First-principles data

crystal, case, theory, shortest bond from adsorbate Ta to surface Pd [Å]
Ta(NtBu)(NEt2)3 adsorbed on bare Pd(111), "undissociated, 0.61 molecules/nm²", rev-vdW-DF2, 2.79